DFT results

r2SCAN predicts that CoHfIrSc(110) (#216) (outermost layer CoHfIrSc, subsurface CoHfIrSc) has an outward shift δz of outer Sc atoms with respect to mid-slab of 0.13 Å, an outward shift δz of outer Hf atoms with respect to mid-slab of -0.05 Å, an outward shift δz of outer Co atoms with respect to mid-slab of -0.20 Å and an outward shift δz of outer Ir atoms with respect to mid-slab of -0.20 Å. r2SCAN gives La6O12Ta(21-31) (#148) (outermost layer O, subsurface O and 2 O) an outward shift δz of outer O atoms with respect to mid-slab of -0.36 Å. r2SCAN+rVV10 gives FH4NO4SSn(010) (#14) (outermost layer H, subsurface N) an outward shift δz of outer H atoms with respect to mid-slab of -0.14 Å. r2SCAN gives CCr2(111) (#60) (outermost layer Cr, subsurface Cr and Cr) an outward shift δz of outer Cr atoms with respect to mid-slab of -0.09 Å.